At the LAK level, a neutral silicon vacancy defect (v_Si) (site 2 of 5) in monoclinic ordered Ge₀.₅Si₂.₅N₄ (Pm) (28-atom cell, from the pure elements) (remark: doubtful: it includes the strain energy of another functional's geometry) shows an E_f of 11.74 eV.
At the LDA level, a neutral C interstitial in ZrVN2 (P-3m1) (under -4.5% of biaxial strain in the (0001) plane (on the ordered crystal's own axes), 36-atom cell, from the pure elements) (remark: doubtful: it includes the strain energy of another functional's geometry) shows an E_f of 4.20 eV.
According to PET-OMAD-S (machine-learned potential), a neutral tin-on-silicon antisite (Sn_Si) (site 3 of 4) in rhombohedral ordered Sn₀.₂Si₀.₈C (R3m) (30-atom cell, from the pure elements) has an E_f of 2.34 eV.
According to r²SCAN, a neutral O interstitial in Ir2P (Fm-3m) (24-atom cell, P-rich) has an E_f of 2.01 eV.